Ca2AuGa in Amm2, (010) surface, 6.1 Å film by DFT-PBEsol -> γ_surf 0.79 J m-2